Calculated properties

With r2SCAN, we obtain for Ti incorporated on the Zr sublattice adjacent to Si incorporated on the Zr sublattice in monoclinic ZrO2 [P21/c, No. 14] (charge 0, C1 symmetry, local vibrational mode: the 3rd highest of 3) (remark: its lab check passed, but had no case like this; the structure may be metastable in r2SCAN; may lie within the host's longitudinal optical band) an isotope shift of the harmonic wavenumber (³⁰Si in place of ²⁸Si at the defect's Si) of -8.1 cm-1 and an isotope shift of the harmonic wavenumber (¹⁸O in place of ¹⁶O at an O 1.66 Å from the defect's Si) of -24.5 cm-1.
Calculations on Se on Si's site next to interstitial F in diamond cubic Si [Fd-3m] (charge 0, C1 but nearly Cs symmetry, local vibrational mode: the only one, mainly a stretch of Si-F) with r2SCAN (remark: a nearby empty level may soften the modes too much) yield an isotope shift of the harmonic wavenumber (³⁰Si in place of ²⁸Si at a Si 1.62 Å from the defect's F) of -10.1 cm-1.